Mg2SiTe4 in I-42m by WC → electron effective mass m* 0.70 m0
Hf3TaS2Te5Se in Pm by r2SCAN+D3(BJ) → lattice parameter along the a axis 9.124 Å, b 3.763 Å, c lattice constant 9.554 Å, mass per unit volume 7.582 g/cm^3, average nearest-neighbour interatomic distance 2.667 Å, β (conventional cell) 91.04 °
C34H28N4 in C2/m, under 3 GPa pressure by rVV10 → theoretical Eg 0.85 eV
CaCdZnSe3 in Imm2 by M06-SX → theoretical Eg 2.38 eV
Cs3NaTe4 in Immm by PBEsol (remark: doubtful: the gap is so narrow that the bands may be crossed or inverted) → theoretical Eg 0.10 eV
C16H24F4CuN2 in C2 by rVV10 → ΔHf -0.41 eV/atom
TaAu3 in Pmmn by PBEsol → bulk modulus B 206 GPa
Ba3Sc2Cu2O5S2 in I4/mmm, under biaxial strain of -1% in the (110) plane by r2SCAN → volume 16.5 Å³ per atom
UIr2Ge2 in I4/mmm, under biaxial strain of +3% in the (001) plane by LDA (remark: not the ground state) → electronic density of states near the Fermi level (within about 0.2 eV) 2.264 states/eV per atom, spin polarization near EF 73.87 %, maximum local spin moment 1.918 Bohr magnetons
Rh3Ir in P63/mmc by PET-OMat-S (machine-learned potential) → ΔHf 0.03 eV/atom
Pu2Ir in P-62m by PBEsol → ΔHf -0.50 eV/atom
SrPd2B2 in Fddd by PET-OMat-S (machine-learned potential) → bulk modulus B 117 GPa
Cs2NaYbI6 in Fm-3m by r2SCAN+rVV10 (remark: 4f levels left out) → theoretical Eg 3.76 eV
Ba3Nb2HfO9 in P-3m1 by SevenNet-0 (machine-learned potential) → C44 81.43 GPa, Poisson's ratio (Voigt–Reuss–Hill average) 0.296, polycrystalline longitudinal elastic wave velocity vl 6.022 km s⁻¹, polycrystalline shear wave velocity 3.240 km s⁻¹, θD from elastic constants 441.6 K
BaAgCuSe2 in Cmme by PBEsol → volume 23.2 Å³ per atom
Zr12In2SnBi in Fm-3 by PET-MAD-S 1.6 (machine-learned potential) → polycrystalline shear modulus in the Voigt-Reuss-Hill approximation 47.13 GPa, E_Hill 121.0 GPa, C11 169.8 GPa, C12 55.44 GPa, C44 41.41 GPa, Poisson's ratio (Voigt–Reuss–Hill average) 0.284
ordered Ba0.75Ca0.25Te in P4/mmm by LDA → hole effective mass (harmonic mean over directions) 0.328 m0
NbSnPt2S8 in P2/m by HSE06 (remark: doubtful: it includes the strain energy of another functional's geometry) → ΔHf -0.56 eV/atom
La4Y2Si3Se3 in C2/m by optB88-vdW → electronic density of states near the Fermi level (within about 0.4 eV) 0.376 states/eV per atom
Ga3AlPAs3 in P3m1, under biaxial strain of -1% in the (10-10) plane by PBEsol → theoretical lowest direct bandgap 0.731 eV
TiZn2Al5 in C2/m by HSEsol → theoretical Eg 0.00 eV
Mn2CoPtNi2 in P4mm by PBEsol+DMFT → largest screened d-shell local moment in the paramagnetic phase 3.418 Bohr magnetons, max. instantaneous d moment 3.599 Bohr magnetons
InGa7Se5S3 in P3m1 by optB88-vdW → theoretical Eg 1.08 eV
C4H6Se2 in Fdd2 by TM → theoretical Eg 3.13 eV